With r²SCAN, we obtain for an O vacancy (charge +1; the missing O was bonded to 2 In and 1 Ga; nearest metals Ga at 1.8 Å, In at 2.0 Å, In at 2.5 Å, Ga at 3.5 Å and In at 3.5 Å) in amorphous InGaZnO4 cooled from the melt at 270 K/ps (remark: not checked against measurements; a learned potential made the glass; this form is never the stable one in HSE06) an In, Ga and H hyperfine-induced ESR width (SD of the full spectrum about its centre) of 95.8 mT, a standard deviation σ of the entire In, Ga and H hyperfine pattern in ESR after removing the nucleus with the largest contribution of 40.7 mT and a spin-density participation ratio normalised to a cell of about 170 atoms of 0.035.